Computed values

crystal & symmetry & functional & remark & maximum zone-center phonon frequency (no LO-TO splitting) [cm⁻¹] \\
\hline
Sr$_{6}$Y$_{2}$Al$_{4}$O$_{15}$ & C2 & r2SCAN meta-GGA & without LO-TO splitting & 910 \\